Li3VO4·8H2O (space group P1) was studied in r2SCAN (remark: signs depend on the cell's orientation), where its second-order NLO tensor element d23 equals 0.97 pm/V, its second-order NLO tensor element d22 equals -0.97 pm/V, its second-order NLO tensor element d11 equals 0.93 pm/V, its second-order NLO tensor element d12 equals -0.70 pm/V, its second-order NLO tensor element d13 equals -0.59 pm/V and its second-order NLO tensor element d31 equals 0.43 pm/V.

Within r²SCAN + SOC, hole carriers in RbIn3Cr2O8(OH)6 (space group R-3m, no. 166) is found to have a Seebeck coefficient at 300 K and a carrier concentration of 1e+18 cm⁻³ of 579 μV/K, a Seebeck coefficient at 300 K and a carrier concentration of 1e+19 cm⁻³ of 381 μV/K, a Seebeck coefficient at 300 K and a carrier concentration of 1e+20 cm⁻³ of 186 μV/K and a Seebeck coefficient at 300 K and a carrier concentration of 1e+21 cm⁻³ of 25 μV/K.

SrMg2Al2N4 (space group Cm) was studied in r2SCAN, where its elastic constant C44 equals 87.1 GPa, its elastic constant C55 equals 113 GPa, its elastic constant C66 equals 91.6 GPa, its elastic constant C15 equals 1.0 GPa, its elastic constant C25 equals -1.8 GPa and its elastic constant C35 equals 0.2 GPa.

Within r2SCAN, Ba3LaInO6 (space group R-3c, no. 167) is found to have a distance to the convex hull of 0.0 meV per atom, a crystal binding energy relative to isolated atoms of 5.50 eV per atom and a ρ of 6.47 g cm⁻³.

Within r²SCAN + SOC, conduction-band electrons in CdAlBiTe (space group R3m, no. 160) (remark: The undoped crystal's own electrons and holes change the coefficient by 10 μV/K or more up to 10¹⁸ per cm³ at 600 K and up to 10¹⁸ at 900 K, and the second set's often at heavier doping and lower temperature too. Those values hang on the gap, and on giving electrons and holes the same relaxation time. r2SCAN can close a real gap. HSE06 gives these bands a gap of 0.08 eV) is found to have a Seebeck coefficient at 900 K and a carrier concentration of 1e+18 cm⁻³ of -68 μV/K and a Seebeck coefficient at 900 K and a carrier concentration of 1e+19 cm⁻³ of -107 μV/K.

Ba2ZnN2 (space group I4/mmm) was studied in r2SCAN, where its average phonon frequency of the Ba atoms equals 91 cm-1, its average phonon frequency of the Zn atoms equals 180 cm-1 and its average phonon frequency of the N atoms equals 344 cm-1.

Within HSE06 + SOC, holes in BaS2 (space group C2/c) is found to have a Seebeck coefficient at 600 K and a carrier concentration of 1e+18 cm⁻³ of 757 μV/K, a Seebeck coefficient at 600 K and a carrier concentration of 1e+19 cm⁻³ of 559 μV/K, a Seebeck coefficient at 600 K and a carrier concentration of 1e+20 cm⁻³ of 362 μV/K and a Seebeck coefficient at 600 K and a carrier concentration of 1e+21 cm⁻³ of 174 μV/K.

Within HSE06 + SOC, Hg3O2Cl2 (space group P2_1/c, no. 14) is found to have an intrinsic electrical conductivity divided by the relaxation time at 900 K of 0.0039 ×10¹⁸ per Ω m s.

ThTe3 (space group P2_1/m, no. 11) was studied in r²SCAN + SOC (remark: The undoped crystal's own electrons and holes change the coefficient by 10 μV/K or more up to 10¹⁹ per cm³ at 600 K and up to 10²⁰ at 900 K, and the second set's often at heavier doping and lower temperature too. Those values, of which some even have their sign reversed, hang on the gap, and on giving electrons and holes the same relaxation time. r2SCAN usually makes a gap too narrow. HSE06 gives these bands a gap of 0.76 eV), where its intrinsic electrical conductivity divided by the relaxation time at 300 K equals 0.00021 ×10¹⁸ per Ω m s, its intrinsic electrical conductivity divided by the relaxation time at 600 K equals 0.096 ×10¹⁸ per Ω m s and its intrinsic electrical conductivity divided by the relaxation time at 900 K equals 0.99 ×10¹⁸ per Ω m s.

Within r²SCAN+rVV10, ZnInAsSe (space group R3m, no. 160) (600 K) is found to have a lattice thermal conductivity κL of 4.3 W/(m·K), a lattice thermal conductivity κl in the absence of isotopic disorder of 4.3 W/(m·K), a κph with boundary scattering for 100 nm grains of 2.7 W/(m·K), a lattice thermal diffusivity of 2.7 mm²/s, a CV per unit volume of 1.60 MJ/(m³ K) and a heat-capacity-weighted anharmonic linewidth (% of frequency) of 3.9.

Within r2SCAN, LaRhIn (space group P-62m) is found to have a plasma energy ħω_p of 3.2 eV, a root mean square electron velocity on the Fermi surface of 0.35 ×10⁶ m/s, a logarithmic average phonon frequency ω_log of 8.5 meV, a root-mean-square phonon energy ħω_2 weighted by electron–phonon coupling of 10 meV, an electron-phonon coupling constant λ times mean square phonon energy of 79 meV² and a λ-weighted median phonon energy of 9.1 meV.

Hole carriers in Sr2Ta2O7 (space group Fd-3m, no. 227) was studied in HSE06 + SOC, where its peak τ-scaled power factor σS²/τ at 300 K equals 16 ×10¹⁰ W/(m K² s), its peak τ-scaled power factor σS²/τ at 600 K equals 31 ×10¹⁰ W/(m K² s) and its peak τ-scaled power factor σS²/τ at 900 K equals 36 ×10¹⁰ W/(m K² s).